Simulation summary

r2SCAN+rVV10 run on orthorhombic arsenic trisulfide [Pnma, no. 62], treated as non-magnetic finished: D_calc = 3.71 g/cm^3, atomization energy per atom = 3.20 eV atom⁻¹ [measured: As2S3 (orpiment, P21/c): density 3.52 g/cm³; As2S3 (phase not stated): cohesive energy 3.32 eV per atom (heats of formation)]
r2SCAN+rVV10 run on monoclinic BaGaN [C2/m, no. 12] finished: D_calc = 5.29 g/cm^3, decomposition energy (negative if stable) = 68 meV atom⁻¹, atomization energy per atom = 4.02 eV atom⁻¹, DOS at the Fermi level = 0.25 per eV per atom
PBEsol run on Sc7Rh2Te2 [Imm2] finished: D_calc = 5.50 g/cm^3, decomposition energy (negative if stable) = 24 meV atom⁻¹, DOS at the Fermi level = 0.85 per eV per atom
r2SCAN+rVV10 run on orthorhombic RaErAuSe3 [Cmcm, no. 63] finished: D_calc = 8.51 g/cm^3, decomposition energy (negative if stable) = 11 meV atom⁻¹
r2SCAN+rVV10 run on cubic ZrRuH3 [Pm-3m, no. 221] finished: D_calc = 7.45 g/cm^3, decomposition energy (negative if stable) = 222 meV atom⁻¹, atomization energy per atom = 4.18 eV atom⁻¹, DOS at the Fermi level = 0.70 per eV per atom
r2SCAN run on tetragonal IrPd2Be3 [P4/mmm, no. 123] finished: D_calc = 10.80 g/cm^3, decomposition energy (negative if stable) = -7 meV atom⁻¹, atomization energy per atom = 5.09 eV atom⁻¹, DOS at the Fermi level = 0.15 per eV per atom
r2SCAN run on tetragonal MnPt4Zn3 [I4/mmm, no. 139] finished: D_calc = 14.94 g/cm^3, decomposition energy (negative if stable) = 3 meV atom⁻¹, atomization energy per atom = 4.46 eV atom⁻¹, DOS at the Fermi level = 0.21 per eV per atom
r2SCAN run on tetragonal SrAg8Al4 [I4/mmm, no. 139] finished: D_calc = 7.44 g/cm^3, decomposition energy (negative if stable) = -8 meV atom⁻¹, atomization energy per atom = 3.19 eV atom⁻¹, DOS at the Fermi level = 0.28 per eV per atom
r2SCANh run on tetragonal GaTi15O32 [P-4m2, no. 115] finished: D_calc = 3.98 g/cm^3, decomposition energy (negative if stable) = 45 meV atom⁻¹
PBEsol run on hexagonal Nd2Ni12P7 [P-6, no. 174] finished: D_calc = 7.76 g/cm^3, decomposition energy (negative if stable) = 2 meV atom⁻¹, DOS at the Fermi level = 0.49 per eV per atom
r2SCAN run on triclinic Zr30PO12N30 [P1, no. 1], treated as non-magnetic finished: D_calc = 6.39 g/cm^3, atomization energy per atom = 7.00 eV atom⁻¹, DOS at the Fermi level = 0.082 per eV per atom
r2SCAN run on tetragonal Nb5W3 [P4/mmm, no. 123] finished: D_calc = 12.33 g/cm^3, decomposition energy (negative if stable) = 15 meV atom⁻¹, atomization energy per atom = 7.02 eV atom⁻¹, DOS at the Fermi level = 0.85 per eV per atom
r2SCAN+rVV10 run on monoclinic Zn2BeTe3 [Cc, no. 9] finished: D_calc = 5.55 g/cm^3, decomposition energy (negative if stable) = 7 meV atom⁻¹, atomization energy per atom = 2.96 eV atom⁻¹
r2SCAN run on orthorhombic TlY6S4 [Cmcm, no. 63] finished: D_calc = 5.54 g/cm^3, decomposition energy (negative if stable) = -7 meV atom⁻¹, atomization energy per atom = 5.30 eV atom⁻¹, DOS at the Fermi level = 0.44 per eV per atom
r2SCAN run on Zn3N4Se [Pmn21] finished: D_calc = 5.96 g/cm^3, atomization energy per atom = 3.12 eV atom⁻¹
r2SCAN+rVV10 run on rhombohedral ordered ZnTe0.25Se0.75 [R3m, no. 160] finished: D_calc = 5.45 g/cm^3, decomposition energy (negative if stable) = 23 meV atom⁻¹, atomization energy per atom = 2.88 eV atom⁻¹